Calculated properties

compound; system; method; remark; ⁷¹Ga quadrupolar coupling constant C_Q [MHz]; asymmetry η_Q of the quadrupole coupling tensor
InGaZnO4 in a low-density amorphous state at 4.75 g/cm³; "Ga atom (bonded to 4 O; 3.81 Å from the defect) at interstitial H (charge -1; as H on metal; nearest metals Zn at 1.7 Å, In at 2.1 Å, Zn at 2.9 Å, In at 2.9 Å and Ga at 3.3 Å)"; r2SCAN; "such values missed their lab check; a learned potential made the glass; usually not the lowest form at this charge"; -20.5; 0.40